Computed values

Formula; Space group; Case; Functional; Result
PdAu2Zn6; C2/m; (100) slab, 12.5 Å film; r2SCAN; "mean distance to the nearest neighbour 2.621 Å; distance between the film's outermost nuclei 11.12 Å; shortest distance between two atoms 2.577 Å"
AgCuF6; P312; -; r2SCAN; calculated widest gap near the Fermi level 0.751 eV